Crystal & Space group & System & Functional & Remark & Result \\
\hline
I-42d CuPN2(100) on P63/mmc Na3Sb(0001) & - & - & r2SCAN+rVV10 & - & interfacial dipole shift 2.60 eV \\
lithium metatantalate (LiTaO$_3$) & Pnma & Ta vacancy, growth conditions giving the lowest defect formation energy & r2SCAN with HSE06 band edges & - & charge-state -4 formation energy (E$_F$ at the VB maximum) 13.28 eV; charge-state -5 formation energy (E$_F$ at the VB maximum) 15.05 eV \\
Au$_2$Ga$_2$ScZr & P-6m2 & - & r2SCAN & - & V$_{zz}$(Au) 25.5 ×10²¹ V/m²; Au quadrupolar asymmetry parameter η$_Q$ 0.00; magnitude of e²qQ/h at the Au site 337 MHz; highest NQR transition frequency for Au 169 MHz \\
Fe$_2$KLiP$_2$ & P4mm & - & r2SCAN with spin–orbit coupling & - & magnetic anisotropy constant K 0.091 MJ/m³; E$_{MAE}$ 0.032 meV per magnetic atom \\
NiGe/AlGaN$_2$(0001) interface & - & - & r2SCAN with HSE06 band edges & this method failed its lab check & barrier height Φ$_{Bn}$ 1.96 eV; barrier height Φ$_{Bp}$ 2.23 eV \\
film of matlockite-type PbBrF(001) on hexagonal InGaO$_3$(11-20) & - & - & r2SCAN+rVV10 with HSE06 band edges & this method missed its lab check & barrier height for electrons going from InGaO$_3$ to PbBrF -0.89 eV \\
AuBi$_2$Se & R-3m & 197Au Mössbauer spectroscopy & r2SCAN+rVV10 & - & electric quadrupole splitting at the gold nucleus -1.17 mm/s; V$_{zz}$(Au) -11.0 ×10²¹ V/m²; Au quadrupolar asymmetry parameter η$_Q$ 0.00 \\
orthorhombic GeAsSe(001)/SiO$_2$(110) [I-42d] interface & - & - & r2SCAN+rVV10 & - & shortest distance across the interface 3.13 angstrom; interfacial dipole shift 0.02 eV \\